Calculated properties

compound & space group & system & theory & result \\
\hline
BaAl$_{2}$SiSe$_{6}$ & No. 1 & -1.2% equibiaxial strain in (010) & MACE-MPA-0 (machine-learned potential) & volume 27 Å³/atom \\
Ti$_{2}$Ru$_{3}$Al & No. 123 & +1.2% equibiaxial strain in (001) & r²SCAN & calculated band gap 0.0 eV \\